Simulation summary

| crystal | symmetry | method | mean distance between the cesium site and the 6 closest atoms [Å] |
|---|---|---|---|
| monoclinic Fr2Cs3RbH6 | Cm | r2SCAN | 3.183 |
| monoclinic CsTl2InBr4 | P2/m | r2SCAN | 3.520 |
| monoclinic Cs2NaGaI4 | P2/m | r2SCAN | 3.818 |
| Cs2ThPbSeS3 | Pm | r2SCAN | 3.566 |